Simulation summary

According to r²SCAN+rVV10//rev-vdW-DF2, *NH2 + *O → *NH + *OH on Ir(111) (remark: not checked against measurements) has a reaction energy relative to isolated adsorbed species, without coadsorbate interactions of 0.04 eV.
According to HSE06, Mn on Ga's site in wurtzite GaN (P63mc) (charge -1, spin 5/2, about C3v symmetry, nucleus: Ga with 4 N at 1.95 Å, 5.18 Å from the atom with the most spin) (remark: the isotropic part lacks core polarization) has a smallest-magnitude principal value of the ⁶⁹Ga hyperfine tensor of 1.60 MHz, a gallium-69 hyperfine parameter along the principal axis of second-strongest coupling of 1.60 MHz and a gallium-69 hyperfine parameter along the principal axis of strongest coupling of 2.31 MHz.
At the optB88-vdW on rev-vdW-DF2 geometries level, an ordered monolayer of the phosphonic acid C18H39O3P (R-PO(OH)2 → RPO3* + H2, R = octadecyl) on bare TiN(100) surface (molecules packed at 3.2 per nm², 2 to a cell) (remark: not checked against measurements; noisy by about 0.05 eV) shows a substrate work function before coating of 3.19 eV.
According to a collision-limit estimate on CCSD(T)//PBE0-D3(BJ), the gas-phase reaction BEtCl2 → BEtCl + Cl (remark: not checked against measurements) has an upper bound on log10(k∞/s⁻¹) at 200 °C of -38.2, an upper bound on log10(k∞/s⁻¹) at 300 °C of -28.6 and an upper bound on log10(k∞/s⁻¹) at 400 °C of -21.8.
At the r2SCAN level, the Σ49 (9-14)[11-2] symmetric tilt grain boundary in fcc Cu (remark: not checked against measurements) shows a work of separation of the interface of 2.82 J m-2.
According to ωB97M-V/SMD//B3LYP-D4, the second transition state in the aqueous cleavage of the Si-O bond of Si(OH)2-O in the ring Si(OH)2O(Si(OH)2O)3 (a cluster model of SiO2) by water (3 further explicit waters, in pure water, associative path; at this point: H transfer) has a Si-O WBO (bond to leaving group) of 0.56, an intrinsic atomic orbital (IAO) charge on the Si center of 1.90 e and an IAO partial charge of the leaving oxygen atom of -1.03 e.
According to LAK ΔSCF on r²SCAN geometries, an O atom (neighbours In at 2.08 Å (which has 5 O), In at 2.17 Å (5 O), In at 2.20 Å (6 O), In at 2.43 Å (6 O); 2.42 Å from the defect) at interstitial H (charge -1; as H on metal; nearest metals In at 1.8 Å, In at 1.9 Å, Ga at 2.8 Å, Ga at 3.0 Å and Ga at 3.7 Å) in amorphous InGaO_x (In/Ga = 3/1) (remark: not checked against measurements; a learned potential made the glass; usually not the lowest form at this charge; without the cell's charged background, about 0.2 eV higher per unit of positive charge) has a XPS chemical shift ΔE_b of the O 1s level relative to its mean in the defect-free film of -0.58 eV.
According to harmonic transition-state theory on r²SCAN+rVV10//rev-vdW-DF2, the dissociation step Mo(CO)6(a) → Mo(CO)5(a) + CO(a) on the Si-terminated (10-11) slab of hexagonal MoSi2 (remark: the same calculation in rev-vdW-DF2 missed its lab check on barriers; the surface itself rearranges) has a log10 of the reverse rate coefficient in s⁻¹ per surface site at 300 °C, for unit coverages of the reacting species of -10.1.
According to B2GP-PLYP-D3(BJ)//ωB97X-D3(BJ), gaseous Ir(OMe)2 (name: dimethoxoiridium) (remark: not checked against measurements; a ground state's spin is unsure) has an ionisation energy (vertical) of 8.04 eV, an adiabatic ionization energy (AIE) of 7.13 eV, a vertical electron affinity EA_v of 1.07 eV and an EA_ad of 1.62 eV.
According to PBEsol, the Mo(110)/4 ML Re(0001)/Mo(110) (bcc/hcp/bcc) stack (stack listed bottom to top, 14:15:14 surface unit cells, maximum strain 0.9%, twist between close-packed rows of successive crystals 11° then 11°) (remark: the same calculation in r2SCAN missed its lab check; an idealized interface) has an adhesion energy of the Re/upper Mo interface of 5.08 J m-2.
According to r²SCAN on r²SCAN+rVV10 geometries, the reaction Si-N + HF → Si-F + H-N of one molecule with one Si-N bond in amorphous SiOCN network in which 11% of the atoms are hydrogen (simulation cell Si40O40N18C10H14) (one representative bond, length 1.72 Å, reacting Si center with 2 O and 2 N neighbors, departing N with 3 Si at 118° and 118° relative to the bond) (remark: not checked against measurements; the glass is a bond-switching model) has a pre-reaction complex (PRC) formation energy from the free gas molecule and the empty glass host of -0.16 eV.
According to RPBE, oxygen diffusion in bulk body-centered cubic molybdenum (remark: the same calculation in r2SCAN missed its lab check; the saddle lies below the minimum in this method, so it's no true barrier) has an activation energy for diffusion (including any defect formation energy) of -0.10 eV.
At the rev-vdW-DF2 level, the reaction CCHCHCHC* → CHCHC* + CHC* on Al-terminated Al3Ta(110) (remark: not checked against measurements) shows a reaction energy relative to isolated adsorbed species, without coadsorbate interactions of 0.45 eV.
At the PBEsol ΔSCF on r²SCAN geometries level, a defect pair of nitrogen at an interstitial site and nitrogen at an interstitial site in 4H-SiC (4H polytype, charge 0, on the C site with 4 Si at 1.89 Å, atom: N with 1 C at 1.43 Å and 2 Si at 1.65 to 1.70 Å, part of the defect) (remark: such values missed their lab check) shows a N 1s core-level shift with respect to N_C in the +1 charge state of -2.03 eV.
According to PBEsol ΔSCF on r²SCAN+rVV10 geometries, a Mo atom (in Cl2MoO; bonded to O and 2 Cl, and to 3 Al of the surface) of the adsorbed product of the step MoO2Cl2 → MoOCl2* + O* on bare Al(111) surface (adsorbate coverage of 0.91 per nm²) (remark: not checked against measurements; the product may have lower forms; about the mean of a spin-split line; less sure for a transition metal in a compound) has a Mo 3d5/2 CLS (reference: Mo bonded to 2 O and 2 Cl in MoO2Cl2 gas, adsorbate-free surface WF added) of -6.86 eV.
At the LDA level, P21/c monoclinic Hf0.5Zr0.5O2 with 3.12% Y and 3.12% Ga cation-site substitution and 1.56% compensating O-site vacancies (fully relaxed Hf15Zr15YGaO63 supercell, one special quasi-random structure) (remark: not checked against measurements) shows a mean optical dielectric constant of 5.07.
At the r²SCAN on r²SCAN+rVV10 geometries level, a Cl atom (bonded to Nb) of intact adsorbed NbCl5 on bare RuAl(110) surface (adsorbate coverage of 1.00 per nm²) (remark: at best metastable, as a reacted form is lower; a charge-transfer final state, so the main line may lie higher) shows a final-state partial charge on Cl from Bader analysis, including the charge of the core hole of 0.02 e and an adsorbate's uptake of Bader electrons in response to core ionisation (overstates the charge transfer) of 0.92.
At the rev-vdW-DF2 level, a bilayer of WSSe (S-W-Se from the bottom) on WSSe (Se-W-S from the bottom) in AbA BaB stacking (sites lettered from the bottom, anions in capitals) (remark: not checked against measurements; sensitive to the choice of valence shells) shows an interlayer distance between facing atomic planes of 3.044 Å.
According to r²SCAN-D4//ωB97X-D3(BJ), the gas-phase dissociation BCl(OiPr) → BCl + OiPr (remark: not checked against measurements) has a D_0 of 4.43 eV.
At the HSE06 level, Nb4B3C2 (Cmcm) (r2SCAN-relaxed structure, c < a < b) shows a ⟨v_F⟩ of 6.72 ×10⁵ m/s.
At the RPBE-D3//r²SCAN+rVV10 level, H2S adsorbate on hydroxylated α-phase Al2O3(0001) with surface densities of 5.1 nm⁻² terminal OH and 5.1 nm⁻² bridging OH (non-dissociative adsorption, θ = 0.73 nm⁻²) (remark: not checked against measurements) shows an adsorption energy (negative if bound) of -0.42 eV.
At the RPBE on rescaled rev-vdW-DF2 geometries level, As in place of one Co atom in the top plane of the ferromagnetic Co(0001) surface (remark: the same calculation in rev-vdW-DF2 missed its lab check on pure metals) shows a substitution energy of As for Co (As referenced to gas-phase AsH3 minus 3/2 H2, Co to ferromagnetic bulk Co) of -1.67 eV and a ΔE_seg (this site minus the equivalent site at 4.0 Å depth) of -1.39 eV.
According to r²SCAN+rVV10, ZrO2:Ti (Pca2₁, Ti on 6.25% of cation sites) (coherently strained (001) film, +2% biaxial, disorder represented by one Zr30Ti2O64 quasirandom cell, single ferroelectric domain, 1-axis long, 3-axis parallel to the fluorite-referenced polarization) (remark: not checked against measurements) has a piezoelectric coefficient e33 of -2.28 C/m2, a piezoelectric coefficient e31 of -3.47 C/m2, a piezoelectric coefficient e32 of -2.37 C/m2, a piezoelectric coefficient e15 of -0.64 C/m2 and a piezoelectric coefficient e24 of 0.64 C/m2.
At the optB88-vdW//rev-vdW-DF2 level, the reaction Ti(N(CH3)2)Cl* → TiCl* + N(CH3)2* on Si-terminated C54-TiSi2(111) (remark: the same calculation in rev-vdW-DF2 missed its lab check) shows an activation energy from the adsorbed reactant of 0.14 eV.